Computed values

compound	space group	theory	remark	ΔEf [eV/atom]
Ba2ZrSnO6	No. 123	GGA-PBEsol	-	-2.87
TeSe	No. 186	GGA-PBEsol	-	0.35
melilite-type La2Si3N4O3	-	MACE-MPA-0 (machine-learned potential)	-	-2.21
Au3NiSn4	No. 51	GGA-PBEsol	-	-0.22
Ti3InN4	No. 221	GGA-PBEsol	-	-1.18
Ba3Si2	No. 96	SevenNet-l3i5 (machine-learned potential)	-	-0.34
PbGe2SiS5	No. 8	RPBE	doubtful: it includes the strain energy of another functional's geometry	-0.21
ordered GaP0.8As0.2	No. 160	DFT-LDA	-	-0.39
LuCo4P2	No. 136	SCAN	doubtful: it includes the strain energy of another functional's geometry	-0.68
RbCuSe	F-43m	GGA-PBE	-	-0.06
LaErPAs	No. 160	GGA-PBE	-	-1.51
In3P2Sb	No. 156	AM05	-	-0.13